Computed values

At the HSE06 hybrid DFT level, AlPd2Sn in P2_1/c (-2.4% uniaxial deformation along [001], cell otherwise fixed) (remark: doubtful) shows a N(E) within ~0.4 eV of E_F of 0.212 states/eV per atom and a strain energy of 6.204 meV/atom.
According to DFT-LDA, Nb2VPt in P42/mmc (no spin) has a N(E) within ~0.4 eV of E_F of 1.179 states/eV per atom.
According to AM05, Ge4Ni3PtRh4 in P-43m has a N(E) within ~0.4 eV of E_F of 0.479 states/eV per atom.
At the DFT (PBEsol) level, Al2Fe9Ge in P-3m1 shows a N(E) within ~0.4 eV of E_F of 0.697 states/eV per atom, a degree of spin polarisation around E_F of -32.55 % and a highest spin magnetic moment among all atomic sites of 2.300 Bohr magnetons.